HSE06 predicts that the point defect Si_Ge in Ga₂Na₂GeS₆ in Fdd2 (1 in 4) has an a of 12.54 Å, a b-axis lattice constant of 22.68 Å, a cell parameter along the c axis of 7.417 Å, a mean dopant-site bond length (CN = 4) of 2.130 Å and a volumetric strain based on volume per atom of -0.620 %.

optB88-vdW gives a (110)-oriented surface of ZnRh₂Ge in Fm-3m (6.3 Å film) a N(E) within ~0.2 eV of EF of 0.544 states/eV per atom.

r2SCAN predicts that a (010)-oriented surface of In₂S₃ in Fddd (8.0 Å film) has a theoretical Eg^dir of 1.313 eV. When bulk In2S3 (β, I41/amd) is measured, the smallest direct gap is 2.03 eV (300 K, optical).

r²SCAN+D3(BJ) predicts that a two-dimensional crystal of ScSeCl in Pmmn (2 layers) has a cleavage energy Ecl of 0.3 J m⁻².

PBEsol+DMFT gives pyrochlore Ru₂Sm₂O₇ a maximum PM-phase persistent d-shell moment of 1.517 μ_B and a max. d-shell μ_inst of 1.988 μ_B.

r2SCAN predicts that a (110)-oriented surface of SnCoTcTi in F-43m (6.5 Å film) has an E_surf of 2.1 J m⁻².

MS-B86bl gives the neutral point defect Co_Ge in Co₄Zr₃Ge₂Si₂ in Immm (33-atom cell, from the pure elements) (remark: doubtful: it includes the strain energy of another functional's geometry) a formation energy of 2.0 eV.

r2SCAN gives a neutral Zn vacancy (3-fold site) in Ba3Zn4Si4 in Immm (33-atom cell) an avg. 1NN radial relaxation around the defect (+ outward, − inward) of 0.159 Å and a largest host-atom relaxation distance of 0.223 Å.